First-principles data

According to r2SCAN meta-GGA, La₂MgPdO₆ (#148) has an electron effective mass of 1.80 electron masses.
According to r2SCAN meta-GGA, NaTaF6 (Fm-3m) has an electron effective mass of 18.00 electron masses.
At the r2SCAN meta-GGA level, InSb₂O₄Cl (#123) shows an electron effective mass of 0.29 electron masses.
According to r2SCAN+U, CeU₂O₇ (#12) has an electron effective mass of 11.00 electron masses.